{"compound": "S5Sc8Se7", "space_group": "C2", "method": "vdW-DF3-opt2", "remark": "doubtful: it includes the strain energy of another functional's geometry", "energy of mixing from Sc2S3 and Sc2Se3 in the Fddd structure [meV/atom]": 6.875}